Simulation summary

RPBE run on Ti3WC4 in Pm-3m, (100) surface finished: barrier to splitting gaseous H2 in RPBE = 0.76 eV, transition-state energy for splitting H2 in RPBE = 0.76 eV, energy of H2's fragments side by side in RPBE = 0.69 eV
RPBE run on Nb6TiS8 in P2/m, (100) face (remark: on (100), next to Nb) finished: barrier to splitting gaseous H2 in RPBE = 0.11 eV, transition-state energy for splitting H2 in RPBE = 0.11 eV, energy of H2's fragments side by side in RPBE = -0.19 eV